DFT results

## Ba₄Bi₆Se₁₃ in P2₁/m
r²SCAN+rVV10 results
nearest neighbours (Bi–Se): 2.72 Å
nearest neighbours (Ba–Se): 3.13 Å

## LiInSnSe₄ in I4̄
r²SCAN+rVV10 results
energy above hull: 30 meV/atom
cohesive energy: 3.40 eV/atom
density: 4.75 g/cm³
formation energy with spin-orbit coupling: -0.746 eV/atom

## CaCuScSeS₂ in Cmcm
r²SCAN results
mean electron mass: 0.95 m_e

## Zr3TiSe8 in R-3m
r²SCAN+rVV10 results
bulk modulus: 33 GPa